- rhombohedral Mn2BiTlO6 (R3): r2SCAN+rVV10 volume per atom 14.5 A^3/atom
- orthorhombic AlIrSi (Cmce): r²SCAN volume per atom 14.9 A^3/atom
- CsK2LiBaMg3F12 (Cmcm): r2SCAN+rVV10 volume per atom 13.5 A^3/atom
- hexagonal NbTi2Si6 (P6222): r²SCAN volume per atom 14.2 A^3/atom